Simulation summary

[HISS] diamond cubic elemental silicon, Al–O defect pair (Al_Si–O_i), net spin moment: 1 μB for charge 0, 0 μB for charge -1 (remark: one charge is never the lowest (negative U); this method missed its lab check): (-/0) acceptor level above the valence band = 0.34 eV, (-/0) acceptor level below the conduction band = 1.08 eV
[r²SCAN] cubic boron monoarsenide (F-43m), As-on-B antisite (As_B), net spin moment: 0 μB for charge +2, 1 μB for charge +1 (remark: this method missed its lab check): (+/2+) double donor level above the valence band = 0.47 eV, (+/2+) double donor level below the conduction band = 0.91 eV
[G₀W₀@r²SCAN + r²SCAN relaxation energies] Al7BN8 (Cm), Au at the Al position (Au_Al), ordered alloy, Wyckoff position 4b, coordinated by 4 N at an average distance of 1.90 Å (remark: spin-orbit coupling matters here, and is left out; less sure for a partly filled d or f shell; a charge may not be stable; the host's gap may be too narrow; not converged with the cell's size; not checked against measurements): (-/0) acceptor level above the valence band = 2.55 eV, (2-/-) double acceptor level above the valence band = 2.68 eV
[HSE] InAlP2 (P-4m2), interstitial Ta (remark: a lower state may be missing; spin-orbit coupling matters here, and is left out; less sure for a partly filled d or f shell; this method missed its lab check): (+/2+) double donor level above the valence band = 1.15 eV, (+/2+) double donor level below the conduction band = 1.12 eV, (0/+) donor level above the valence band = 1.74 eV, (0/+) donor level below the conduction band = 0.52 eV